{"compound": "ScZrCoGe2", "space_group": "C2/m", "method": "r²SCAN", "field gradient Vzz (Sc) [×10²¹ V/m²]": -0.74, "field gradient's asymmetry (Sc)": 0.36, "quadrupole coupling size (Sc) [MHz]": 3.95, "highest NQR line (Sc) [MHz]": 0.836, "field gradient Vzz (Zr) [×10²¹ V/m²]": 4.93, "field gradient's asymmetry (Zr)": 0.76}
{"compound": "Sc3ZnAl2", "space_group": "P4/mmm, #123", "method": "r²SCAN", "field gradient Vzz (Zn) [×10²¹ V/m²]": 1.67, "field gradient's asymmetry (Zn)": 0.00, "quadrupole coupling size (Zn) [MHz]": 4.93, "highest NQR line (Zn) [MHz]": 1.48, "field gradient Vzz (Al) [×10²¹ V/m²]": -0.77, "field gradient's asymmetry (Al)": 0.00}
{"compound": "Cs3LaCe2Te6", "space_group": "C2/m, #12", "method": "r2SCAN+rVV10", "field gradient Vzz (La) [×10²¹ V/m²]": 2.40, "field gradient's asymmetry (La)": 0.03, "quadrupole coupling size (La) [MHz]": 11.9, "highest NQR line (La) [MHz]": 2.56}
{"compound": "Sc5InGa4", "space_group": "P4/mmm, #123", "method": "r²SCAN", "field gradient Vzz (In) [×10²¹ V/m²]": -3.23, "field gradient's asymmetry (In)": 0.00, "quadrupole coupling size (In) [MHz]": 60.2, "highest NQR line (In) [MHz]": 10.0}
{"compound": "RbCuHfSe2S", "space_group": "Cmcm, #63", "method": "r²SCAN", "field gradient Vzz (Se) [×10²¹ V/m²]": 5.25, "field gradient's asymmetry (Se)": 0.63, "field gradient Vzz (S) [×10²¹ V/m²]": -2.29, "field gradient's asymmetry (S)": 0.73, "quadrupole coupling size (S) [MHz]": 3.84, "highest NQR line (S) [MHz]": 2.08}
{"compound": "MgCo2(PO4)2F2", "space_group": "P-1, #2", "method": "r2SCAN+U", "field gradient Vzz (Mg) [×10²¹ V/m²]": -0.92, "field gradient's asymmetry (Mg)": 0.82, "quadrupole coupling size (Mg) [MHz]": 4.42, "highest NQR line (Mg) [MHz]": 1.20, "field gradient Vzz (P) [×10²¹ V/m²]": -2.84, "field gradient's asymmetry (P)": 0.47}
{"compound": "Cs2ThBrCl5", "space_group": "I4mm, #107", "method": "r2SCAN+rVV10", "field gradient Vzz (Cs) [×10²¹ V/m²]": -1.17, "field gradient's asymmetry (Cs)": 0.09, "quadrupole coupling size (Cs) [MHz]": 0.097, "highest NQR line (Cs) [MHz]": 0.021, "field gradient Vzz (Th) [×10²¹ V/m²]": 5.82, "field gradient's asymmetry (Th)": 0.00}
{"compound": "YSc2Ir9", "space_group": "R-3m", "method": "r²SCAN", "field gradient Vzz (Y) [×10²¹ V/m²]": 10.1, "field gradient's asymmetry (Y)": 0.00, "field gradient Vzz (Sc) [×10²¹ V/m²]": 1.42, "field gradient's asymmetry (Sc)": 0.00, "quadrupole coupling size (Sc) [MHz]": 7.53, "highest NQR line (Sc) [MHz]": 1.61}